Simulation summary

| Formula | Space group | Method | Remark | Largest site-resolved magnetic moment [μ_B] | Spontaneous magnetization [T] | Energy of the lowest non-ferromagnetic order relative to the ferromagnetic state [meV per magnetic atom] |
|---|---|---|---|---|---|---|
| Br2Gd3KO4 | P4/mmm, no. 123 | r2SCAN+rVV10 | the magnetic order is undecided | 6.89 | 0.41 | -4 |